{"formula": "Sn4Pd5Ba2", "sg": "No. 69", "xc": "r²SCAN", "Vzz(Ba) [×10²¹ V/m²]": 8.70, "barium electric field gradient (EFG) asymmetry parameter": 0.66, "absolute value of the nuclear quadrupole coupling constant of barium [MHz]": 49.7, "highest zero-field quadrupole resonance frequency of the Ba nuclei [MHz]": 26.6, "Vzz(Sn) [×10²¹ V/m²]": -11.5, "tin electric field gradient (EFG) asymmetry parameter": 0.71}